[r2SCAN+rVV10] NbNOF₆(415̄0) slab in R3, rhombohedral (remark: perhaps lowered by a distortion): surface formation energy = 0.11 J m-2
[r2SCAN+rVV10] Ca₇Sr₄Li₂Si₄S₁₄(0001) slab in P3̄m1, trigonal: surface formation energy = 0.26 J m-2
[r2SCAN+rVV10] KSbP2S6 in P21: shear modulus μ = 11 GPa, Young modulus = 27 GPa
[HSE06] AlGaIn₂SiTe₄ in P3̄m1, trigonal: calculated bandgap = 1.11 eV